Simulation summary

Within HSE06+D3(BJ), I substituting for Se (site 2 of 4) in InGa3Se4 (space group Pmm2) (1 in 16) (remark: doubtful: it includes the strain energy of another functional's geometry) is found to have a ΔE_sub of 1.45 eV. Within PBEsol, Cu substituting for Si in PtGaSi (space group F-43m) (1 in 8) is found to have a ΔE_sub of 0.84 eV. Within LDA, substitutional lead on the yttrium site (Pb(Y)) in rock-salt yttrium(III) nitride (space group Fm3̄m) (1 in 16) (remark: doubtful: it includes the strain energy of another functional's geometry) is found to have a ΔE_sub of 6.01 eV. Within HSE06, substitutional lanthanum on the yttrium site (La(Y)) in Y₃BiO₆ (space group R3̄) (1 in 12) is found to have a ΔE_sub of 0.47 eV.